Crystal	Symmetry	Method	Result
LaRuZn	P2_1/c	DFT (r2SCAN)	CIELAB lightness L* 80; CIELAB red-green coordinate a* 2; CIELAB b* (+ yellow, − blue) 2; C* value in CIELAB color space 3
CaMg2BiN	P4/mmm	hybrid DFT (HSE06)	calculated bandgap 0.12 eV
Rb4Hg2O	C2/m	DFT (r2SCAN)	plasma energy ħω_p 1.91 eV; Fermi velocity v_F (rms) 4.33 ×10⁵ m/s; interconnect figure of merit ρλ 62.4 ×10⁻¹⁶ Ω m²; lowest plasma frequency ω_p 0.90 eV; maximum plasma frequency 2.89 eV; resistivity × MFP along the best axis 28.4 ×10⁻¹⁶ Ω m²
Ag2AsPS4	P1	r2SCAN+rVV10	calculated smallest direct gap 2.22 eV
K2NaInAs2	Ibam	r2SCAN+rVV10 shifted to the HSE06 gap	calculated offset of the absorption onset above the band gap 0.13 eV; threshold energy for direct absorption of 10 per micrometer 2.31 eV; α at 589 nm (direct transitions only) 5.8 per μm; limiting efficiency of a 0.5-micrometre-thick solar cell based on the direct absorption spectrum 28.9 %
WOF4 (tungsten oxytetrafluoride)	I4	r2SCAN+rVV10	elastic constant C11 27.7 GPa; elastic constant C12 13.4 GPa; elastic constant C13 11.4 GPa; elastic constant C33 128 GPa; elastic constant C44 19.8 GPa; elastic constant C66 18.2 GPa
Fr2FeS2	Ibam	r2SCAN + spin-orbit coupling	magnetic anisotropy constant K 0.020 MJ/m³; E_MCA 0.020 meV per magnetic atom; magnetic polarization J (spin only) 0.29 T
AcCoSeO6	P312	r2SCAN+U	electron density-of-states effective mass 3.0 m₀; effective density of states for electrons at room temperature 1.3e+20 cm^-3; energy distance from the lowest conduction band to the next 0.42 eV; effective hole mass 3.7 m₀; effective hole mass for density of states calculations 5.2 m₀; VB effective density of states at room temperature 2.9e+20 cm^-3
Cu2U3S7	P6_3	DFT (r2SCAN)	ΔE_f -1.49 eV atom⁻¹
CuC10N2H6Br6	P-1	r2SCAN+rVV10 shifted to the HSE06 gap	threshold energy for direct absorption of 1 per micrometer 3.12 eV; calculated offset of the absorption onset above the band gap 0.34 eV; threshold energy for direct absorption of 10 per micrometer 3.87 eV; α at 589 nm (direct transitions only) 0.00 per μm; limiting efficiency of a 0.5-micrometre-thick solar cell based on the direct absorption spectrum 2.8 %
La6Ir3Sn	P2_1/m	DFT (r2SCAN)	DOS at the Fermi level (SOC included) 0.67 per eV per atom
KNbOI4	C2	r2SCAN+rVV10	m_e* 1.50 m₀
CsCrP2O2Se5	P1	hybrid DFT (HSE06)	calculated smallest direct gap 1.95 eV
Ru2Sb2O7	Fd-3m	DFT (r2SCAN)	ΔE_f -1.17 eV atom⁻¹
Ba2LaReO6	Fm-3m	DFT (r2SCAN)	mean Bader atomic volume of barium 24.2 Å³; mean Bader atomic volume of lanthanum 17.3 Å³; mean Bader atomic volume of rhenium 10.0 Å³; mean Bader atomic volume of oxygen 14.0 Å³
Pt6AuAl	P4/mmm	DFT (r2SCAN)	CIELAB lightness L* 85; CIELAB red-green coordinate a* -1; CIELAB b* (+ yellow, − blue) 3; C* value in CIELAB color space 3